Computed values

* the gas-phase dissociative ionization e⁻ + Si(OMe)3(Me-amd) → Si(OMe)2(Me-amd) + OCH3⁺ (rearranged) + 2 e⁻, Me-amd: N,N'-dimethylacetamidinato: r2SCAN-D4//ωB97X-D3(BJ) (remark: not checked against measurements) E$_{th}$ (thermochemical, 0 K) 11.87 eV
* magnesium aluminium oxide spinel [Fd$\bar{3}$m], Ni interstitial defect: DD-RSH-CAM nearest-neighbour Ni–O distance, charge state +4 1.90 Å, nearest-neighbour Ni–O distance, charge state +3 1.86 Å, nearest-neighbour Ni–O distance, charge state +2 1.92 Å, nearest-neighbour Ni–O distance, charge state +1 1.86 Å, nearest-neighbour Ni–O distance, charge state 0 1.84 Å, nearest-neighbour Ni–O distance, charge state -1 2.07 Å
* gaseous Ni(OH), name: hydroxonickel: binary-encounter-Bethe (BEB) theory on Hartree-Fock orbitals with an ωB97M-V threshold (remark: not checked against measurements; Hartree-Fock's electronic state differs from DFT's, so it's rougher) electron-impact TICS at 10 eV 0.245 Å², electron-impact TICS at 12 eV 0.558 Å², electron-impact TICS at 15 eV 1.21 Å², electron-impact TICS at 20 eV 2.21 Å²
* an In vacancy near the interface of Al2O3 on cation-terminated In0.5Ga0.5As(001), 9.3 Å into the In0.5Ga0.5As from interface 2, the lower cation-terminated (001) face of In0.5Ga0.5As against Al2O3, at a site bonded to 4 As, Fermi level at the VBM of In0.5Ga0.5As, against tetragonal In: HISS (remark: one site in one model; a hybrid's energy for a metal is a doubtful reference; not checked against measurements) defect formation energy in charge state -1 4.56 eV, defect formation energy in charge state -2 5.12 eV, defect formation energy in charge state -3 5.98 eV